DFT results

r2SCAN+U gives MnO(OH)·H2O [P1] a theoretical density of 3.21 g/cm3 and an energy relative to the most stable decomposition products of 124 meV/atom.

DFT (r2SCAN) predicts that Mo<sub>5</sub>N<sub>6</sub> [P6<sub>3</sub>/mcm] has a formation energy from the elements of -0.59 eV atom⁻¹.

DFT (r2SCAN) predicts that L10 CoPd has a net magnetization of 1.19 μB per atom. In the lab, CoPd (phase not stated) shows a saturation moment per atom of 1.16 μB.

r2SCAN+DMFT at 600 K with a fixed double counting predicts that TiCrGe [P-62m] (double counting: fixed, bands: r2scan, kelvin: 600) has a DMFT magnetic-ion character of the band-edge states (lesser of the two edge values, 0 if there is no gap or a broad band defines it) of 0.00 %.

derived from r2SCAN and from the RPA on formation and cohesion (on r2SCAN's orbitals) gives TaVO<sub>5</sub> [P4/n] a RPA–DFT formation energy discrepancy of 0.18 eV atom⁻¹.

r2SCAN+rVV10 predicts that CuSnP [P6<sub>3</sub>/mmc] has a theoretical density of 6.34 g/cm3, an energy relative to the most stable decomposition products of 168 meV/atom, a cohesion energy of 3.65 eV atom⁻¹ and a N(E<sub>F</sub>) of 0.25 per eV per atom.

r2SCAN+U+rVV10 gives VAsO<sub>4</sub>F [Pmmn] a formation energy from the elements of -1.94 eV atom⁻¹.

r2SCAN+rVV10 gives ordered ZnTe<sub>0.6</sub>Se<sub>0.4</sub> [P2<sub>1</sub>] a theoretical density of 5.60 g/cm3, an energy relative to the most stable decomposition products of 18 meV/atom and a cohesion energy of 2.77 eV atom⁻¹.